First-principles data

formula; space group; system; theory; remark; defect formation enthalpy ΔHf [eV]
Hf4N5; I4/m; neutral N vacancy (4-fold site), 36-atom cell, N-rich; hybrid DFT (HSE06); doubtful: it includes the strain energy of another functional's geometry; 3.52
Hf2Au8Zn; C2/m, no. 12; neutral interstitial zinc (Zn_i), 33-atom supercell, referenced to the pure elements; hybrid DFT (HSE06); doubtful: it includes the strain energy of another functional's geometry; 0.47
Hf3ZrP4; P3m1; neutral P vacancy (site 2 of 4), 32-atom cell, from the pure elements; DFT-PBEsol; -; 4.00
Au7Ag2In2; C2/m, no. 12; neutral gold vacancy (VAu) (11-fold site), 33-atom supercell, referenced to the pure elements; r2SCAN+SOC; doubtful: it includes the strain energy of another functional's geometry; 0.62
RbCrCl3; P-1; neutral Cl interstitial, 30-atom cell, from the pure elements; DFT-PBEsol; not the ground state; -1.26
Hf2TaGe6; C222, no. 21; neutral hafnium vacancy (VHf), 36-atom supercell, referenced to the pure elements; DFT (r2SCAN); -; 3.64
Sc4RuZn; P4/mmm, no. 123; neutral zinc antisite on the ruthenium site (ZnRu), 24-atom supercell, referenced to the pure elements; AM05; doubtful: it includes the strain energy of another functional's geometry; 0.48
Hf3SiC; Cmcm, no. 63; neutral oxygen in an interstitial position (O_i), 30-atom supercell, referenced to the pure elements; hybrid DFT (HSE06); doubtful: it includes the strain energy of another functional's geometry; -3.50
HfZr2TiS8; Cm, no. 8; neutral sulfur vacancy (VS) (site 6 of 8), 24-atom supercell, referenced to the pure elements; r2SCAN+D3(BJ); -; 4.13
Zr5Ru; P4/mmm, no. 123; neutral ruthenium vacancy (VRu), supercell size: 24 atoms, chemical potential limit: Zr-rich; PET-OMat-S (machine-learned potential); -; 0.70
ZrRhPdAu; Pmmm, no. 47; neutral gold antisite on the palladium site (AuPd), 32-atom supercell, referenced to the pure elements; DFT-PBEsol; -; 1.18
C14 Laves phase ScTc2; P63/mmc; neutral Tc vacancy (6-fold site), 36-atom cell, Sc-rich; DFT (LDA); doubtful: it includes the strain energy of another functional's geometry; 2.65
Ba3SrMg4; P4/mmm, no. 123; neutral barium antisite on the magnesium site (BaMg) (14-fold site), 32-atom supercell, referenced to the pure elements; DFT-PBEsol; -; 0.60
Ni2AgCuAl6; P3m1, no. 156; neutral aluminum vacancy (VAl) (next to 1 Ag, 6 Al and 4 Ni), 40-atom supercell, referenced to the pure elements; DFT (r2SCAN); -; 2.20
TiAgAl2; I-4m2, no. 119; neutral silver antisite on the aluminum site (AgAl) (site 1 of 2), 36-atom supercell, referenced to the pure elements; DFT (r2SCAN); -; 1.08
Sc2Pd2Ag; P4/mbm, no. 127; neutral boron in an interstitial position (B_i), 30-atom supercell, referenced to the pure elements; hybrid DFT (HSE06); doubtful: it includes the strain energy of another functional's geometry; 1.13
Mg3IrZn8; P3m1; neutral Zn vacancy (site 3 of 4), 36-atom cell, from the pure elements; PET-OMat-S (machine-learned potential); -; 0.25
Ti12ZnGa3; P4/mmm, no. 123; neutral zinc antisite on the titanium site (ZnTi) (site 2 of 5), 32-atom supercell, referenced to the pure elements; vdW-DF-cx; doubtful: it includes the strain energy of another functional's geometry; -0.18
YGaAl2; P4/mmm, no. 123; neutral aluminum vacancy (VAl), 32-atom supercell, referenced to the pure elements; r2SCAN+SOC; -; 0.86
TaPd5Zn4; P4/mmm, no. 123; neutral zinc vacancy (VZn) (site 1 of 2), 40-atom supercell, referenced to the pure elements; PET-MAD-S 1.6 (machine-learned potential); -; 1.35
wurtz-stannite AgCd2GaSe4; -; neutral selenium vacancy (VSe) (site 2 of 3), 32-atom supercell, referenced to the pure elements; hybrid DFT (HSE06); doubtful: it includes the strain energy of another functional's geometry; 2.87
Ba2ZrTiO6; Fm-3m; neutral Li interstitial, 40-atom cell, from the pure elements; DFT-PBEsol; -; 1.01
Zr2InGa2; P4/mbm, no. 127; neutral interstitial zirconium (Zr_i), 30-atom supercell, referenced to the pure elements; r2SCAN+SOC; doubtful: it includes the strain energy of another functional's geometry; 0.45
La2Ag4ZnAl3; C222, no. 21; neutral aluminum vacancy (VAl) (5-fold site), 30-atom supercell, referenced to the pure elements; DFT-PBEsol; -; 1.53
In4NP2As; Amm2, no. 38; neutral arsenic vacancy (VAs), 32-atom supercell, referenced to the pure elements; hybrid DFT (HSE06); doubtful: it includes the strain energy of another functional's geometry; 1.44
NaCuMnSe2; Cm, no. 8; neutral manganese vacancy (VMn), 30-atom supercell, referenced to the pure elements; MACE-MPA-0 (machine-learned potential); -; 0.35
molybdenum tetrabromide; C2/m, no. 12; neutral molybdenum vacancy (VMo), supercell size: 30 atoms, chemical potential limit: Mo-rich; mBEEF; doubtful: it includes the strain energy of another functional's geometry; 2.90
braggite PdPt3S4; -; neutral sulfur vacancy (VS), 32-atom supercell, referenced to the pure elements; N12; -; 3.20
Cd3ZnSe2Te2; Pmm2; neutral Te interstitial, 32-atom cell, from the pure elements; DFT-PBEsol; -; 1.58
ScGaAl6N8; Pm, no. 6; neutral gallium antisite on the aluminum site (GaAl) (site 2 of 6), 32-atom supercell, referenced to the pure elements; hybrid DFT (HSE06); doubtful: it includes the strain energy of another functional's geometry; 1.86
NaSr2InBr6; R3, no. 146; neutral bromine vacancy (VBr) (site 2 of 2), 30-atom supercell, referenced to the pure elements; hybrid DFT (HSE06); -; 3.79
Y6PAs5; C2/m, no. 12; neutral arsenic vacancy (VAs) (site 2 of 3), 36-atom supercell, referenced to the pure elements; DFT-PBEsol; -; 3.25